Calculated properties

A Re_{C} center in 4H-SiC (4H structure, rhenium relaxes away from the quasi-cubic carbon site, net charge +3, 1 × 10^20 defects/cm^3, ignoring scattering by free carriers, mean over all directions) was studied in r2SCAN + T-matrix and Boltzmann transport (remark: this method missed its lab check on dopants that give free carriers; the defect's scattering is probably a little low), where its drop in κ_lat at T = 300 K equals 77 % and its excess thermal resistivity at 300 K equals 7.9 m K/kW.

Te-doped BP (F-43m, 3.12% of P sites substituted, 1.3×10²¹ cm⁻³) (neutral dopants in a periodic supercell, undoped r2SCAN lattice parameters, without SOC) was studied in DFT (r2SCAN) (remark: the same calculation in HSE06 missed its lab check), where its rigid-band conductivity effective mass of the pure host at the same free-electron density equals 0.414 m_e and its unscreened ħω_p (undoped host, rigid bands, same electron concentration) equals 2.11 eV.

The Nb_{Zr}–Ga_{Zr} complex in monoclinic ZrO2 (space group P2_1/c) (charge state 0) was studied in DFT (r2SCAN) (remark: such values missed their lab check), where its O 1s initial-state CLS (binding-energy scale, perfect-crystal reference) of one atom at a distance of 1.0 Å from the defect centre equals 0.25 eV, its O 1s initial-state CLS (binding-energy scale, perfect-crystal reference) of one atom at a distance of 1.6 Å from the defect centre equals -0.08 eV, its initial-state O 1s ΔBE referenced to the defect-free host (1 atom, distance to defect center 2.5 Å, algebraic minimum over 2 nonequivalent sites at that distance) equals -0.07 eV, its O 1s BE shift vs. defect-free bulk in the initial-state approximation (single atom 2.5 Å from the defect centre, higher-valued of 2 environments at this distance) equals 0.58 eV, its O 1s initial-state CLS (binding-energy scale, perfect-crystal reference) of one atom at a distance of 2.7 Å from the defect centre equals -0.20 eV and its O 1s initial-state CLS (binding-energy scale, perfect-crystal reference) of one atom at a distance of 2.9 Å from the defect centre equals -0.07 eV.

Within PBEsol on r2SCAN geometries, a Fe_{i} center in W2C (space group P-31m) (remark: not checked against measurements) is found to have an E_sol(Fe) vs. bulk Fe of 2.92 eV.

Within DFT (r2SCAN), the O_{i}–Al_{Y} complex in C-type Y2O3 (0 charge state, on the yttrium site with 6 oxygen neighbors between 2.25 and 2.33 Å) is found to have a partial charge q from Bader analysis of one O atom 2.7 Å away from the defect center, the higher in signed value of 2 types there of -1.43 e, an atoms-in-molecules (AIM) charge of one yttrium atom 3.2 Å from the defect's center of 2.21 e, a 2-atom average of the Y net atomic charge (Bader) at 3.4 Å from the defect center of 2.21 e, a 3-atom average of the Y net atomic charge (Bader) at 3.6 Å from the defect center of 2.20 e, an atoms-in-molecules (AIM) charge of one oxygen atom 3.6 Å from the defect's center of -1.46 e and a 2-atom average of the O net atomic charge (Bader) at 3.9 Å from the defect center of -1.46 e.

The etch step (*N)2SiF2 + HF(g) + H2O(g) → (*N)SiF3 + *NH + H2O(g) (HF breaking the Si-N back bond, with H2O as the proton's relay; once the site has reacted with 1 HF) on β-Si3N4(10-10) with NH2 and NH coverages of 4.5 and 4.5 nm⁻² (in-plane cell area of 1.32 nm²) was studied in r2SCAN+rVV10, where its Si-F distance at the transition state (a bond that the reaction forms) equals 2.43 Å, its O-H distance at the transition state (a bond that the reaction forms) equals 1.05 Å, its N-H distance at the transition state (a bond that the reaction forms) equals 1.06 Å, its fluorine–hydrogen separation in the transition state for the bond that breaks equals 1.37 angstrom, its oxygen–hydrogen separation in the transition state for the bond that breaks equals 1.87 angstrom and its silicon–nitrogen separation in the transition state for the bond that breaks equals 1.84 angstrom.

Within DFT (PBEsol), ZrO2 in the antipolar Pbca structure, dual-substituted on the cation sublattice with 6.25% Ba and 12.5% Nb (cell and ions relaxed to zero stress, single Zr26Nb4Ba2O64 SQS cell) (remark: not checked against measurements) is found to have a shortest lattice parameter of the pseudocubic cell of 5.051 angstrom, a middle pseudocubic lattice parameter of 5.103 angstrom and a long-axis lattice parameter of the pseudocubic cell of 5.277 angstrom.

Within LDA on PBEsol geometries, amorphous-phase Co50Mo50 (quenched from the melt, started from a ferromagnetic spin configuration) (remark: a learned potential made the glass) is found to have a mean site moment size of 0.01 Bohr magnetons and a largest atomic moment (magnitude) of 0.59 Bohr magnetons.

Within rev-vdW-DF2, the band of the bend of OH bonded to three La (the highest in wavenumber of 4 such; one mode per cell) at the reacting site before the step O-H* + HfCl4 → O-HfCl3* + HCl on hydroxylated h-La2O3(0001) (10.0 OH nm⁻²) (simulation cell of 1.2 nm²) (remark: such values missed their lab check in r2SCAN+rVV10; one of several forms of this termination) is found to have a harmonic normal-mode frequency of 737 1/cm.

Within G0W0@ωB97X-D3(BJ)//ωB97X-D3(BJ), gaseous CFBr3 (name: tribromofluoromethane) is found to have an electron binding energy of occupied level 1, numbered downward from the highest with degenerate levels taken together of 10.6 eV, an electron binding energy of occupied level 2, numbered downward from the highest with degenerate levels taken together of 11.0 eV, an electron binding energy of occupied level 3, numbered downward from the highest with degenerate levels taken together of 11.8 eV, an electron binding energy of occupied level 4, numbered downward from the highest with degenerate levels taken together of 12.2 eV, an electron binding energy of occupied level 5, numbered downward from the highest with degenerate levels taken together of 14.0 eV and an electron binding energy of occupied level 6, numbered downward from the highest with degenerate levels taken together of 17.8 eV.

Sn substituting for Al at the Σ3 (111)[1-10] symmetric tilt grain boundary in NiAl with the CsCl structure (0.57 nm² per solute atom) was studied in DFT (r2SCAN) (remark: not checked against measurements; the fracture surfaces are metastable), where its Rice-Wang change in work of separation per solute atom, solute at its most stable site on either fracture surface (negative if embrittling) equals -1.28 eV, its change in the Griffith work of interfacial separation due to the solute (most stable site on either fracture surface) equals -0.36 J/m2 and its FS segregation energy of the solute from a substitutional site in bulk NiAl, minimum-energy site on either fracture surface (negative = bound) equals -2.18 eV.

A Ru_{Al} center in wurtzite AlN (space group P6_3mc) (charge -2, spin 3/2, about C3v symmetry, nucleus: Ru with 4 N at 2.16 to 2.21 Å, part of the defect and with the most spin) was studied in DD-PBE0 on HSE06 geometries (remark: not checked against measurements), where its ¹⁰¹Ru quadrupole coupling constant C_Q equals 10.6 MHz.

Within DFT (r2SCAN), heavily doped AlP (F-43m) with 3.12% substitution of Al by Si ([Si] = 7.6×10²⁰ cm⁻³) (neutral dopants in a periodic supercell, undoped r2SCAN lattice parameters, without SOC) (remark: not checked against measurements) is found to have a VBM energy of the doped crystal relative to the pristine VBM, after alignment at the host cores of -0.032 eV, an unfolded spectral weight of the valence band maximum of 99 %, a fraction of the valence band edge state on silicon of 0.3 %, a CBM shift upon doping, with host-core alignment of -0.058 eV, a fraction of spectral weight preserved at the conduction band edge of 98 % and a proportion of the CBM wavefunction residing on Si of 3.9 %.

Within rev-vdW-DF2, the reaction Ru(chd)(CO)3* → Ru(cyclo[CH2CHCHCHCHCH])(CO)3* + H* on Ru(10-15) (chd: 1,3-cyclohexadiene) (remark: the barrier may be far too high, as the path may not begin at the reactant's lowest pose; it probably has a faster way to split) is found to have a ZPE correction to the forward barrier of -0.19 eV.

One impact of a neutral 25 eV Br atom on Br-passivated 2×1 Si(100) surface with each dimer atom capped by a single Br (normal-incidence trajectory, lateral offset 0.93 Å from Br (2.1 Å above top) and 0.70 Å from Si (at top), T = 0 K) was studied in r2SCAN molecular dynamics (remark: not checked against measurements; one trajectory, not a mean), where its kinetic energy of the scattered Br equals 0.22 eV, its scattered Br energy normalized to its incident energy equals 0.9 %, its final polar angle of the scattered Br atom relative to the surface normal equals 46 degrees and its θ_scat of reflected Br (measured from the incident direction) equals 134 degrees.

Within harmonic transition-state theory on optB88-vdW//rev-vdW-DF2, the surface reaction AlH(CH3)Cl_ads → AlHCl_ads + CH3_ads at the Al/Ru-terminated (110) surface of RuAl (remark: the same calculation in rev-vdW-DF2 missed its lab check on barriers; only an estimate, as no saddle converged) is found to have a log10(k_f/s⁻¹) at 200 °C of 8.9, a log10(k_f/s⁻¹) at 300 °C of 9.5, a log10(k_f/s⁻¹) at 400 °C of 9.8, a log10 of the reverse rate coefficient in s⁻¹ per surface site at 300 °C, for unit coverages of the reacting species of 9.6 and a log10 γ at 300 °C, γ = reaction probability per gas-surface collision of 0.0.